{"compound": "zircon-type hafnium silicate", "system": "P substituting for O (P_O)", "method": "r2SCAN", "QTAIM charge of the P atom with the defect in the +7 charge state [e]": 3.90}
{"compound": "amorphous In-Zn-O with In:Zn = 2:1", "system": "In atom (bonded to 6 O at 2.07 to 2.34 Å), defect-free, quenched sample 6", "method": "LAK on r2SCAN geometries", "remark": "such values missed their lab check, which had only other elements; a learned potential made the glass", "¹¹⁵In C_Q [MHz]": -241}
{"compound": "a free-standing (111) film of 5 cation layers cut from polar orthorhombic (Pca21) Hf0.5Zr0.5O2", "system": "polar axis c, Hf and Zr in alternate planes, with 2 × (O replaced by NH) on each face per 45 Å² cell", "method": "r2SCAN+rVV10", "remark": "not checked against measurements; sensitive to the arrangement of H", "vacuum level step across the film (positive-polarization side minus negative-polarization side) [eV]": -1.32, "ionisation energy change ΔIE from the bare film (bulk band-edge reference, two-face average) [eV]": -1.25}
{"compound": "fluorinated wurtzite-phase ZnO(10-10) carrying 11.9 F/nm²", "system": "Cl atom (bonded to Hf, and to 2 Zn of the surface) of intact adsorbed HfCl4, coverage 0.75 per nm²", "method": "PBEsol ΔSCF on r2SCAN+rVV10 geometries", "remark": "not checked against measurements; the surface is metastable, as it has a lower form; at best metastable, as a reacted form is lower; a bond of the surface opens", "EB(Cl 2p3/2) − EB(Cl 2p3/2, Cl bonded to Hf in HfCl4 gas) [eV]": -0.23}
{"compound": "LiNbO3-type lithium tantalate", "system": "Ca substituting for Li (Ca_Li)", "method": "HSE06", "remark": "a lower state may be missing; a further charge may be stable; this method missed its lab check", "upper limit of the stable charge-state range [e]": 1, "lower limit of the stable charge states [e]": 0.00}
{"compound": "rhombohedral yttrium oxyfluoride", "space_group": "R-3m", "system": "interstitial Ar (Ar_i)", "method": "HSE06", "nearest-neighbour Ar–O distance, charge state +1 [Å]": 2.31, "nearest-neighbour Ar–F distance, charge state -2 [Å]": 2.45}
{"compound": "an extra O atom in amorphous VN", "system": "begun with parallel moments, in one cell, at the highest saddle of the easiest endless path, with nearby atoms V 1.85, V 1.94, V 1.98, V 2.13, V 2.17 Å away, without zero-point energy", "method": "RPBE on rescaled PBEsol geometries", "remark": "not checked against measurements; for H in metallic glasses such barriers are mostly above the measured ones; a learned potential made the glass", "activation energy for permeation per atom relative to triplet O2 gas [eV]": 0.24}
{"compound": "wurtzite aluminum nitride", "space_group": "P63mc", "system": "H-Sc pair (H_i–Sc_Al), in its lowest form at each charge", "method": "r2SCAN", "remark": "not checked against measurements", "lowest principal value of the force dipole tensor at defect charge q = +1, Fermi level at the top of the valence band (positive when it dilates the crystal) [eV]": 9.2, "intermediate principal double-force moment of the defect (elastic dipole, positive = expansive), charge +1, Fermi level at the top of the valence band [eV]": 10.4, "largest elastic dipole eigenvalue at charge +1, Fermi energy at the valence-band maximum (positive if the lattice expands) [eV]": 15.1}